DFT results

ZnRh2Se4 in Fd-3m, Tm on Zn's site, in the growth that favours it most by r2SCAN with HSE06 band edges (remark: further charges may be stable) -> formation energy ΔEf with the Fermi level at the center of the bandgap 1.67 eV
RhPSe in P213, F on Se's site, in the growth that favours it most by r2SCAN with HSE06 band edges (remark: further charges may be stable) -> formation energy ΔEf with the Fermi level at the center of the bandgap 2.00 eV
Mg3P2 in Ia-3, interstitial P, in the growth that favours it most by r2SCAN with HSE06 band edges (remark: further charges may be stable) -> formation energy ΔEf with the Fermi level at the center of the bandgap 1.71 eV
RhSnS in P2₁/c, bromine incorporated on the sulfur sublattice, in the growth limit that most favours this defect by r2SCAN with HSE06 band edges (remark: further charges may be stable) -> formation energy ΔEf with the Fermi level at the center of the bandgap 1.51 eV
BaCuScS₃ in Cmcm, barium-on-copper antisite, in the growth limit that most favours this defect by r2SCAN with HSE06 band edges -> formation energy ΔEf with the Fermi level at the center of the bandgap 5.44 eV
Bi2SiO5 in Cmc21, Cl on O's site, site 8b at 0.25 0.49 0.22, in the growth that favours it most by r2SCAN with HSE06 band edges (remark: further charges may be stable) -> formation energy ΔEf with the Fermi level at the center of the bandgap 2.28 eV
Cu₂CdGeSe₃S in Cm, nitrogen incorporated on the sulfur sublattice, in the growth limit that most favours this defect by r2SCAN with HSE06 band edges -> formation energy ΔEf with the Fermi level at the center of the bandgap 2.59 eV
scheelite-type RbIO₄, chlorine incorporated on the oxygen sublattice, in equilibrium with the host's decomposition products by r2SCAN with HSE06 band edges -> formation energy ΔEf with the Fermi level at the center of the bandgap 2.01 eV
SrHfSi₃O₉ in P6̄c2, interstitial hydrogen atom, in the growth limit that most favours this defect by r2SCAN with HSE06 band edges -> formation energy ΔEf with the Fermi level at the center of the bandgap 1.14 eV
AgMg₂InSe₄ in I4̄2m, nitrogen incorporated on the selenium sublattice, in the growth limit that most favours this defect by r2SCAN+rVV10 with HSE06 band edges (remark: further charges may be stable) -> formation energy ΔEf with the Fermi level at the center of the bandgap 3.10 eV
Ga₂S₃ in Imm2, interstitial gallium, in the growth limit that most favours this defect by r2SCAN with HSE06 band edges -> formation energy ΔEf with the Fermi level at the center of the bandgap 2.38 eV
orthorhombic SiS2 in Ibam, S vacancy, in the growth that favours it most by r2SCAN+rVV10 with HSE06 band edges (remark: further charges may be stable) -> formation energy ΔEf with the Fermi level at the center of the bandgap 1.61 eV